Calculated properties

compound	system	method	remark	adsorption energy (negative if bound) [eV]
thiophene adsorbed on fluorinated α-Al2O3(0001), with 15.3 bridging F per nm²	not dissociated, surface concentration 0.73E14 cm-2	RPBE-D3//r²SCAN+rVV10	not checked against measurements	-0.33
NH3 on a-SiO2 with 2.1 OSiMe3 and 2.1 OH per nm²	not dissociated, surface concentration 0.69E14 cm-2	RPA@PBEsol//r²SCAN+rVV10	not checked against measurements; distant slab atoms move, so it may depend on the cell's size; one small patch, and a learned potential made the glass; the surface is metastable, as it has a lower form	-0.52
H2O adsorbed on bare monoclinic HfO2(001)	coverage 0.95 per nm², intact	r²SCAN+rVV10	the surface is metastable, as it has a lower form; at best metastable, as a reacted form is lower in r2SCAN+rVV10	-1.64
N2O/H:4H-SiC(0001), with each top-layer Si bonded to a single H	not dissociated, surface concentration 1.02E14 cm-2	HSE06-D3//r²SCAN+rVV10	not checked against measurements; at best metastable, as a reacted form is lower in r2SCAN+rVV10	-0.16